DFT-PBEsol run on magnesium lead tin sulfide (MgPb2SnS4) (C2/m) (remark: doubtful: the gap is so narrow that the bands may be inverted) finished: mh* (harmonic average over directions) = 0.257 m0
WC run on ordered HgSe0.25Te0.75 (P3m1) finished: formation enthalpy = -0.2 eV atom⁻¹
PBEsol+U run on copper zinc hafnium sulfide (Cu2ZnHfS4) (I-42m), biaxially strained by +1.6% in the (001) plane finished: calculated VBM–CBM gap = 1.5 eV
DFT (r2SCAN) run on molybdenum tungsten nitride (Mo2WN6) (C222) finished: theoretical density = 4.119 g/cc, ⟨dNN⟩ = 1.837 angstrom, lattice parameter along the a axis = 5.787 angstrom, lattice parameter b = 10.05 angstrom, c = 6.375 angstrom, mean W–neighbor distance (4 nearest neighbors) = 1.843 angstrom
DFT-PBEsol run on calcium gold magnesium silicide (CaAuMgSi2) (I-4m2) finished: lowest zone-centre optic mode frequency (negative when imaginary) = 102.6 1/cm
DFT (r2SCAN) run on ordered Cd0.25Mg0.75Te0.25S0.25Se0.5 (Amm2) finished: mh* (harmonic average over directions) = 0.402 m0
PET-OMAD-S (machine-learned potential) run on In2Al3N5 (R-3m), +1% uniaxial strain along [11-20] finished: volume = 10 A^3/atom
hybrid DFT (HSE06) run on WNi3 (Pm-3m) finished: total magnetic moment per atom = 0.5 μB/atom
PET-OMat-S (machine-learned potential) run on Ge3C (R-3m) finished: volume = 18 A^3/atom
DFT-PBEsol run on Al1 Ga1 N1 P1 (Pmm2) finished: electronic DOS in a window of about ±0.2 eV centered on the Fermi energy = 0.096 states/eV per atom, modulus of rigidity (Hill average) = 64.43 GPa, Hill-averaged Young's modulus = 164.2 GPa, νH = 0.275, empirically estimated Vickers hardness = 9.728 GPa, vL (polycrystal) = 7.288 km/s
MS2 run on ordered Cs1.5K0.5Se (P-4m2) (remark: doubtful: it includes the strain energy of another functional's geometry) finished: formation enthalpy = -1.1 eV atom⁻¹
DFT (r2SCAN) run on In1 O4 P1 (I41/amd) finished: formation enthalpy = -2.3 eV atom⁻¹